{"compound": "Pb2MnUO6", "space_group": "C2/m", "method": "DFT-HSE06", "computed minimum vertical gap between the valence and conduction bands [eV]": 2.26, "computed band gap in the presence of spin-orbit coupling [eV]": 2.08}